At the vdW-DF-cx level, GeSn3O4 in P4mm shows a calculated energy gap of 0.70 eV.
At the DFT (PBEsol) level, V3HfO8 in Pmmm shows a calculated energy gap of 0.00 eV.
At the DFT (PBEsol) level, PbSn in Pm-3m shows a volume per atom of 27.8 Å^3/atom.
At the DFT (PBE) level, NiScSb in F-43m (keeping the YNiSb lattice) shows a largest single-site spin moment (m_max) of 0.000 μB.
At the DFT (PBEsol) level, In3GaP4 in Cm shows a CBM effective mass of 0.06 m₀.
At the DFT (r2SCAN) level, D019 SnV3 in P6_3/mmc shows an electronic DOS in a window of about ±0.2 eV centered on the Fermi energy of 1.120 states/eV per atom.
At the SCAN level, Mo4S5Se3 in P3m1 (under biaxial strain of +1.2% in the (0001) plane) shows a harmonic mean of the directional hole effective masses of 0.811 m₀.
According to DFT-LDA, Bi2SbGaTe6 in Cm (biaxially strained by +1.5% in the (100) plane, cell otherwise fixed) (remark: doubtful) has an electronic DOS in a window of about ±0.2 eV centered on the Fermi energy of 0.111 states/eV per atom.
According to DFT (r2SCAN), In6PAs5 in P3m1 (under biaxial strain of -1.2% in the (0001) plane) has a lowest zone-centre optic mode frequency (negative when imaginary) of 28.81 cm-1.
At the DFT (PBE) level, Ba2SnTiO6 in P4/mmm (at 16 GPa) shows an a-axis lattice constant of 3.998 Å, a lattice constant c of 7.964 Å, a density of 7.008 g/cm³, an average nearest-neighbor distance of 2.132 Å, a shortest O–X distance (X in the first shell) of 1.920 Å and a distance from oxygen to the furthest atom in its first coordination sphere of 2.062 Å.
According to SevenNet-0 (machine-learned potential), Zn2MgO3 in Pmm2 has a volume per atom of 12.4 Å^3/atom.
At the DFT (PBEsol) level, ZrLaKO4 in P4/nmm shows a calculated lowest direct band-gap energy E_dir of 3.546 eV.